Calculated properties

Ruddlesden-Popper Sr3Fe2O6, (1 0 1) surface plane, 3.7 Å film by r²SCAN+rVV10 (remark: not the ground state) => total magnetic moment per atom 0.91 μB per atom
CoBr2 (space group P-3m1) by HSE06 => total magnetic moment per atom 1.00 μB per atom
tetragonal ordered MnPt5As0.5P0.5 (space group I4/mmm) by BEEF-vdW => total magnetic moment per atom 0.65 μB per atom
trigonal CsVMo2O8 (space group P-3m1) by PBEsol => total magnetic moment per atom 0.17 μB per atom
tetragonal Fe4Pt4Ni (space group I4/mmm), (1 0 0) surface plane, 8.1 Å film by HISS => total magnetic moment per atom 1.75 μB per atom
rhombohedral Ru3RhCo3 (space group R3m) by r2SCAN => total magnetic moment per atom 1.00 μB per atom
orthorhombic TaMn2B4 (space group Immm) by HSE06 => total magnetic moment per atom 0.73 μB per atom
Fe4Co3, (001) film, about 10 Å thick ({100} on the underlying cubic axes), with Mn for the outermost Fe by WC => total magnetic moment per atom 2.62 μB per atom
cubic MgTm (space group Pm-3m) by HSE06 => total magnetic moment per atom 0.78 μB per atom
ScMnSi, slab model of the (100) surface, about 8 Å thick (on the ordered crystal's own axes) by SOGGA => total magnetic moment per atom 0.70 μB per atom
monoclinic Y2FeC2 (space group C2/m), (0 0 1) surface plane, 11.3 Å film by r2SCAN => total magnetic moment per atom 0.16 μB per atom
Mg2FeGa3 (space group P63/mmc), (10-10) surface, 9.0 Å film by HSE06 => total magnetic moment per atom 0.42 μB per atom
ScCr2Te4 (space group C2/m), (001) surface, 12.2 Å film by r2SCAN => total magnetic moment per atom 1.00 μB per atom
cubic TiMnRhCo (space group F-43m) by PBEsol => total magnetic moment per atom 1.21 μB per atom
Mg3Hf2TiN6, slab model of the (100) surface, about 13 Å thick (on the ordered crystal's own axes), with Mn for the outermost Mg by r2SCAN => total magnetic moment per atom 0.37 μB per atom
monoclinic Fe3CoNi6 (space group P21/m) by r²SCAN+rVV10 => total magnetic moment per atom 1.49 μB per atom